DFT results

1. 3C-silicon carbide, O_C, in the growth environment that most promotes this defect: r2SCAN with HSE06 band edges (remark: further charges may be stable) midgap formation energy 1.55 eV
2. Zn2GaPN4 (I-4), N on Zn's site, site 2a at 0 0 0, in equilibrium with the phases into which the crystal would decompose: r2SCAN with HSE06 band edges (remark: further charges may be stable) midgap formation energy 7.79 eV
3. BaO10Sc2Si3 (P21/m), K_Ba, in the growth environment that most promotes this defect: r2SCAN with HSE06 band edges (remark: further charges may be stable) midgap formation energy -0.49 eV
4. K3ErSi3O8(OH)2 (Pnma), O vacancy, site 8d at 0.13 0.02 0.91, in the growth that favours it most: r2SCAN with HSE06 band edges (remark: further charges may be stable) midgap formation energy 1.96 eV